r²SCAN, intrinsic part, bands filled at 300 K predicts that Rh4PbBi3 (space group P-6m2) has a r2SCAN SHC of -26 ħ/e S/cm and an unconventional spin Hall conductivity (r²SCAN, spin polarisation along the spin flow) of 106 ħ/e S/cm.
r²SCAN, intrinsic part, bands filled at 300 K gives HfTaN (space group P3m1) a r2SCAN SHC of -500 ħ/e S/cm and an unconventional spin Hall conductivity (r²SCAN, spin polarisation along the spin flow) of 86 ħ/e S/cm.
r²SCAN, intrinsic part, bands filled at 300 K gives Pt2Nb3O7 (space group Pmma) a r2SCAN SHC of 128 ħ/e S/cm and an unconventional spin Hall conductivity (r²SCAN, spin polarisation along the spin flow) of 198 ħ/e S/cm.
r²SCAN, intrinsic part, bands filled at 300 K predicts that Ta10Sb5As2Te (space group Pm) has a r2SCAN SHC of -791 ħ/e S/cm and an unconventional spin Hall conductivity (r²SCAN, spin polarisation along the spin flow) of 154 ħ/e S/cm.
r²SCAN, intrinsic part, bands filled at 300 K predicts that Tl2In (space group P63/mmc) has a r2SCAN SHC of -749 ħ/e S/cm.
r²SCAN, intrinsic part, bands filled at 300 K gives Bi6CdTe4 (space group R-3m) a r2SCAN SHC of 361 ħ/e S/cm and an unconventional spin Hall conductivity (r²SCAN, spin polarisation along the spin flow) of 204 ħ/e S/cm.
r²SCAN, intrinsic part, bands filled at 300 K predicts that Hf2TlC MAX phase has a r2SCAN SHC of -465 ħ/e S/cm and an unconventional spin Hall conductivity (r²SCAN, spin polarisation along the spin flow) of 231 ħ/e S/cm.
r²SCAN, intrinsic part, bands filled at 300 K predicts that ordered Ta0.75Nb0.25Te2 (space group P-3m1) (remark: without its moments) has a r2SCAN SHC of -233 ħ/e S/cm and an unconventional spin Hall conductivity (r²SCAN, spin polarisation along the spin flow) of 179 ħ/e S/cm.
r²SCAN, intrinsic part, bands filled at 300 K predicts that BiIr2Te3 (space group P-3m1) has a r2SCAN SHC of 448 ħ/e S/cm and an unconventional spin Hall conductivity (r²SCAN, spin polarisation along the spin flow) of 85 ħ/e S/cm.
r²SCAN, intrinsic part, bands filled at 300 K gives RuPt2 (space group P63/mmc) a r2SCAN SHC of 1291 ħ/e S/cm and an unconventional spin Hall conductivity (r²SCAN, spin polarisation along the spin flow) of 165 ħ/e S/cm.
r²SCAN, intrinsic part, bands filled at 300 K gives HfTa5N3 (space group Cm) a r2SCAN SHC of -301 ħ/e S/cm and an unconventional spin Hall conductivity (r²SCAN, spin polarisation along the spin flow) of 289 ħ/e S/cm.
r²SCAN, intrinsic part, bands filled at 300 K gives SrBiSb (space group Cmmm) a r2SCAN SHC of 197 ħ/e S/cm and an unconventional spin Hall conductivity (r²SCAN, spin polarisation along the spin flow) of 246 ħ/e S/cm.